First-principles data

Compound  Space group  System  Method  Density of states within about 0.4 eV of the Fermi level [states/eV per atom]
TiFeSi  Pnma  neutral Fe vacancy, 24-atom cell  BEEF-vdW  0.674
rhombohedral Sc-Rh-Pd-Zn compound Sc<sub>4</sub>Rh<sub>2</sub>PdZn  R-3m  Zr atom occupying a Sc lattice site (Zr<sub>Sc</sub>) (next to 1 Pd, 4 Rh and 3 Zn), 1 in every 16 substituted  HISS  0.423
cubic Pt-In compound Pt<sub>7</sub>In  Fm-3m  Cd atom occupying an In lattice site (Cd<sub>In</sub>), 1 in every 8 substituted  HSE  0.915
tetragonal Mg-La-Y compound Mg<sub>3</sub>La<sub>4</sub>Y  P4/mmm  Lu atom occupying an Y lattice site (Lu<sub>Y</sub>), 1 in every 4 substituted  OFR2  1.235
Hf4AlC3  P63/mmc  -  r2SCAN-L  0.207
monoclinic yttrium sulfide (Y<sub>5</sub>S<sub>7</sub>)  C2/m  P atom occupying a S lattice site (P<sub>S</sub>) (site 2 of 4), 1 in every 21 substituted  HSE  0.107
orthorhombic molybdenum vanadium selenide (Mo<sub>3</sub>VSe<sub>8</sub>)  Pmm2  -  r²SCAN  0.337
orthorhombic Nb-W-Pt compound Nb<sub>14</sub>WPt  Cmmm  vanadium atom occupying a Nb lattice site (site 3 of 6), 1 in every 28 substituted  GGA-PBEsol  1.018